Calculated properties

compound, space group, system, method, result
Pt₂Ta, I4/mmm, -, DFT-LDA, density of states within about 0.2 eV of the Fermi level 0.410 states/eV per atom; mean Fermi velocity 5.202 10⁵ m/s
VHfCSi, Pmn2₁, on the lattice of HfTiCSi, HSE06 hybrid DFT, density of states within about 0.2 eV of the Fermi level 0.512 states/eV per atom
Ru₃Mo₂, I4/mmm, -, r2SCAN-L, density of states within about 0.2 eV of the Fermi level 1.205 states/eV per atom
VSe₄, P4/mcc, -, SCAN, density of states within about 0.2 eV of the Fermi level 0.309 states/eV per atom
MoTiGe, Pmm2, -, HISS, density of states within about 0.2 eV of the Fermi level 0.255 states/eV per atom
CaRuGa2, P4/mmm, -, r2SCAN meta-GGA, "density of states within about 0.2 eV of the Fermi level 0.314 states/eV per atom; mean Fermi velocity 5.380 10⁵ m/s; Drude plasma energy (mean over directions) 4.045 eV; Drude plasma energy (in the basal plane) 3.941 eV; Drude plasma energy (along c) 4.244 eV; resistivity times mean free path, ρλ (mean over directions) 18.46 10⁻¹⁶ Ω m²"
ordered Zr₀.₇₅Hf₀.₂₅Zn, P4/mmm, -, HSE06 hybrid DFT, density of states within about 0.2 eV of the Fermi level 0.186 states/eV per atom
Ir3Zn, I4/mmm, -, DFT-LDA, density of states within about 0.2 eV of the Fermi level 0.541 states/eV per atom; mean Fermi velocity 4.762 10⁵ m/s
C40 TaSi₂, P6₄22, -, PBEsol+SOC, density of states within about 0.2 eV of the Fermi level 0.356 states/eV per atom
ZrMoC2, R3m, -, r2SCAN+SOC, density of states within about 0.2 eV of the Fermi level 0.656 states/eV per atom
Na2BaPtO4, I-4m2, -, r2SCAN+D3(BJ)-ATM, density of states within about 0.2 eV of the Fermi level 1.175 states/eV per atom
Hf2Ir, I4/mmm, -, GGA-PBEsol, density of states within about 0.2 eV of the Fermi level 0.643 states/eV per atom; mean Fermi velocity 4.044 10⁵ m/s; shear modulus (Hill average) 60.07 GPa; Young's modulus (Hill average) 161.7 GPa; elastic constant C11 221.2 GPa; elastic constant C12 172.5 GPa
W2NiAl3, R-3m, -1.5% uniaxial strain along [0001], HSE06 hybrid DFT, "density of states within about 0.2 eV of the Fermi level 0.285 states/eV per atom; energy relative to the unstrained cell 4.351 meV/atom; uniaxial stress, positive in tension -6.922 GPa"
ordered Hf₀.₅Zr₀.₅Mo₂, F4̄3m, on the lattice of HfZrCo4, HSE06 hybrid DFT, density of states within about 0.2 eV of the Fermi level 0.402 states/eV per atom
AgAuNiSr, R3m, -, r2SCAN meta-GGA, density of states within about 0.2 eV of the Fermi level 0.501 states/eV per atom; mean Fermi velocity 5.472 10⁵ m/s
CdPd₆Hf, P4/mmm, -, HSE06 hybrid DFT, density of states within about 0.2 eV of the Fermi level 0.321 states/eV per atom